PBEsol+SOC gives Mn2AgAl3 (P4/mmm) a net magnetization of 0.68 μB per atom. GLLB-SC predicts that monoclinic C2H6Zn (P21/c, No. 14) has a calculated band gap E_g of 7.14 eV. GGA-PBEsol predicts that TiCo5Al4 (P4/mmm) has a reflectance at 589 nm of 51.94 %, a refractive index at 589 nm of 3.391, a refractive index at 193 nm of 1.886 and an optical constant k at λ = 193 nm of 2.280. vdW-DF-cx predicts that rhombohedral Sr2TeCl2 (R-3m, No. 166) has a m_e* of 0.48 m0. WC predicts that tetragonal Mn2HgGa (P4/mmm, No. 123) has a net magnetization of 1.39 μB per atom. MS2 predicts that hexagonal Kr (P63/mmc, No. 194) (pressurized to 0.5 GPa) has a m_e* of 0.49 m0. In the lab, Kr (solid, Fm-3m) at ambient pressure shows an electron mass of 0.5 m_e (from Wannier series of methyl iodide impurity, impurity absorption spectra). r²SCAN predicts that CuBa2Fe2N3 (C2/c) has an E_form of -0.60 eV atom⁻¹. GGA-PBEsol gives monoclinic Y4FeRuCo2 (Pm, No. 6) (ε_biax = +0.75% in the (010) plane) a calculated band gap E_g of 0.00 eV. WC predicts that orthorhombic Ag2SnBiTe4 (Imma, No. 74) (Imma-ordered, unlike-pair fraction 62%) (remark: doubtful: it includes the strain energy of another functional's geometry) has a relative energy vs. P2/m ordering of 59.63 meV atom⁻¹. r²SCAN predicts that Y4Zn3Ga (R-3m) (at 3 GPa) has a unit-cell edge length a of 4.971 Å, a length of lattice vector c of 24.40 Å, a volumetric mass density of 5.928 g cm⁻³, a ⟨d_NN⟩ of 3.022 Å, a minimum first-shell distance around Y of 2.999 Å and a longest Y–X distance (X = first-shell neighbor) of 3.104 Å. PET-OMat-S (machine-learned potential) predicts that Rh3Ni2Cu (P3m1) has a lowest q = 0 optical phonon frequency ν_opt (minus sign if imaginary) of 58.66 cm^-1. r²SCAN predicts that hexagonal Cr4NiGaC2 (P-6m2, No. 187) (ε_[11-20] = +1.5%, uniaxial) has a N(E) within ~0.2 eV of E_F of 0.966 states/eV per atom, an energy relative to the unstrained structure of 2.277 meV atom⁻¹ and a longitudinal stress in uniaxial tension (+) or compression (−) of 4.546 GPa. r²SCAN predicts that trigonal Co2N (P-31m, No. 162) has a unit-cell edge length a of 4.675 Å, a length of lattice vector c of 4.221 Å, a volumetric mass density of 8.223 g cm⁻³ and a ⟨d_NN⟩ of 1.882 Å. In the lab, Co2N (Pnnm) shows a density of 7.66 g/cm³ (X-ray density). HSE predicts that trigonal ThCu2As2 (P-3m1, No. 164) has a calculated band gap E_g of 0.33 eV. N12-SX gives rhombohedral Na2LiCu3C6 (R32, No. 155) a calculated E_g^dir of 2.767 eV. r²SCAN gives rhombohedral Zr4N3 (R-3m, No. 166) a mean atomic volume of 13.9 Å3/atom.